Simulation summary

PtNi3GeSi3 (Pm, No. 6) by LAK => DOS within ~0.2 eV of EF 0.271 states/eV per atom
Cs2LiInI6 (P4/mmm, No. 123) by DFT (PBEsol) (remark: doubtful) => DOS within ~0.2 eV of EF 0.150 states/eV per atom
CdTiO2Se (P4/mmm, No. 123), in the CdTiO2S lattice by DFT (r2SCAN) => DOS within ~0.2 eV of EF 0.104 states/eV per atom
YbSnWO6 (P4mm, No. 99), pressure: 9 GPa by DFT (PBEsol) (remark: doubtful) => DOS within ~0.2 eV of EF 0.038 states/eV per atom
W4VN5 (I4/m) by BLYP => DOS within ~0.2 eV of EF 0.528 states/eV per atom, spin polarization near the Fermi level 56.00 %, largest atomic spin magnetic moment 1.866 μB
Pt3NiGeSi3 (Pm, No. 6), +1% [001] uniaxial strain by DFT (PBEsol) => DOS within ~0.2 eV of EF 0.290 states/eV per atom, strain energy 0.818 meV atom⁻¹, longitudinal stress in uniaxial tension (+) or compression (−) 1.766 GPa
TaReSe4 (P-6m2, No. 187) by r²SCAN+rVV10 => DOS within ~0.2 eV of EF 0.720 states/eV per atom
ZrCuInBi (P4/nmm, No. 129), (001) plane strained biaxially by +2% by DFT (PBE) => DOS within ~0.2 eV of EF 0.491 states/eV per atom, strain energy 6.309 meV atom⁻¹
Mn2Cu3 (C2/m), +2% biaxial strain in the (001) plane by DFT (PBEsol) => DOS within ~0.2 eV of EF 0.721 states/eV per atom, spin polarization near the Fermi level -29.56 %, largest atomic spin magnetic moment 3.099 μB, strain energy 3.912 meV atom⁻¹, mean in-plane normal stress in the tension-positive convention 2.644 GPa
MnFeCoPd (Amm2, No. 38), (001) plane strained biaxially by +3% by DFT (PBE) => DOS within ~0.2 eV of EF 0.839 states/eV per atom, spin polarization near the Fermi level -60.16 %, largest atomic spin magnetic moment 3.625 μB, strain energy 18.73 meV atom⁻¹, mean in-plane normal stress in the tension-positive convention 7.048 GPa
Fe2CS (Pmc21, No. 26) by DFT (PBEsol) => DOS within ~0.2 eV of EF 0.501 states/eV per atom, spin polarization near the Fermi level -4.60 %, largest atomic spin magnetic moment 0.368 μB
W4FeNiB4 (C2/m, No. 12) by DFT (PBEsol) => DOS within ~0.2 eV of EF 0.383 states/eV per atom